Calculated properties

HSE06 gives the (001) surface of Sr2CrN3 in P-1 (ending in N over Sr, from the bulk band edges) an electron affinity of 1.96 eV. HSE06 predicts that a (110)-oriented cubic Bi$_{2}$Pt$_{2}$O$_{7}$ surface in Fd$\bar{3}$m (terminated by 2 O, with BiPt beneath, from the bulk band edges) has an electron affinity of 3.86 eV. HSE06 predicts that a (001)-oriented monoclinic Ca$_{2}$NiPtO$_{6}$ surface in C2/m (terminated by a half layer of Ni, with O beneath, from the bulk band edges) has an electron affinity of 4.79 eV. r2SCAN gives a (10$\bar{1}$2)-oriented trigonal CaMg$_{2}$N$_{2}$ surface in P$\bar{3}$m1 (terminated by a half layer of Ca, with Mg beneath, from the bulk band edges) an electron affinity of -0.06 eV. r2SCAN predicts that a (010)-oriented monoclinic TmP$_{5}$ surface in P2$_{1}$/m (P-terminated, with P and P beneath, from the bulk band edges) (remark: 4f levels left out) has an electron affinity of 5.10 eV. HSE06 gives a (10$\bar{1}$1)-oriented trigonal Ca$_{2}$MgO$_{3}$ surface in P$\bar{3}$m1 (terminated by a half layer of O, with Ca, O and Mg beneath, from the bulk band edges) an electron affinity of -0.19 eV. HSE06 gives a (103)-oriented tetragonal Sc$_{2}$O$_{2}$Te surface in I4/mmm (O-terminated, with Sc$_{2}$Te beneath, from the bulk band edges) an electron affinity of 3.95 eV. r2SCAN+rVV10 gives the (01-1) surface of Pd2CrO6 in P-1 (ending in 3 O over Pd2Cr, from the bulk band edges) an electron affinity of 7.58 eV. r2SCAN+U predicts that a (100)-oriented monoclinic Sr$_{2}$Ni(PO$_{4}$)$_{2}$ surface in P2$_{1}$/c (O-terminated, with Sr beneath, from the bulk band edges) has an electron affinity of 1.63 eV. HSE06 gives a (11$\bar{1}$)-oriented monoclinic KAsOF$_{4}$ surface in P2$_{1}$/c (terminated by F (out of 3 F), with 2 F (out of 3 F) and O beneath, from the bulk band edges) an electron affinity of 3.31 eV. r2SCAN+U gives a (100)-oriented cubic Ba$_{2}$MnUO$_{6}$ surface in Fm$\bar{3}$m (terminated by a half layer of Ba$_{2}$O$_{2}$, with MnUO$_{4}$ beneath, from the bulk band edges) an electron affinity of 1.70 eV. HSE06 predicts that a (12$\bar{1}$)-oriented monoclinic Y$_{2}$Si$_{2}$O$_{7}$ surface in P2$_{1}$/m (terminated by 2 O, with 2 O and O beneath, from the bulk band edges) has an electron affinity of 2.49 eV. r2SCAN+rVV10 predicts that the (110) surface of MgCdSn2As4 in I-4 (ending in MgSnAs2 over CdSnAs2, from the bulk band edges) has an electron affinity of 4.61 eV. r2SCAN gives a (011)-oriented monoclinic CuAu$_{2}$F$_{8}$ surface in P2$_{1}$/c (F-terminated, with F, Au and F beneath, from the bulk band edges) an electron affinity of 7.35 eV. HSE06 gives the (101) surface of Tm(NO3)3 in P21/c (ending in O (out of NO3) over O (out of NO), half a plane of O, N (out of NO), TmO, NO2 (out of NO3) and NO2, from the bulk band edges) (remark: 4f levels left out) an electron affinity of 3.77 eV. HSE06 predicts that the (11-1) surface of Cs3PuO4(OH)2·3H2O in C2/c (ending in H over 2 Cs, from the bulk band edges) has an electron affinity of 1.96 eV.